Calculations on the initial uptake of tetrakis(dimethylamido)hafnium after the inhibitor trimethoxy(propyl)silane (100 Pa; a layer with a one-molecule gap in each cell wherever it stays) on pair of bare W(110) and, as its reference, amorphous Ta2O5 with 4.7 OH/nm² (precursor at 10 Pa) with transition-state theory on r2SCAN+rVV10 (no better than guessing on published processes) (remark: this method missed its lab check on sticking probabilities; first steps on ideal surfaces, not a film's selectivity; one patch of a glass that a learned potential made; the slab has a lower form; this approach missed its lab check on selectivity; uptake on Ta2O5 may be too high) yield a log10 of the uptake rate on W(110) over that on Ta2O5 (150 °C) of 0.0.